[rev-vdW-DF2] H2 adsorbed on Mo(110) precovered with 2.3 C6H6 per nm², 1.75 nm² cell (remark: this method missed its lab check on clean surfaces): surface binding energy of the adsorbate, Eb (negative if bound) = -0.42 eV